| formula | space group | theory | result |
|---|---|---|---|
| NbNiP2 | Pnma | DFT-r2SCAN | λep 0.28; percentage of the electron-phonon coupling constant λ from the three lowest branches 12 %; critical temperature for superconductivity 0.00 K; Tc (anisotropic) 0.00 K; Sommerfeld constant γ including the electron-phonon factor (1 + λ) 3.5 mJ/(K² mol of formula units); total DOS at the Fermi level (both spins) 0.29 per eV per atom |
| MgCr3VS8 | R3m | DFT-r2SCAN | magnetic moment at the Cr site 2.68 μB; magnetic moment at the V site 0.69 μB |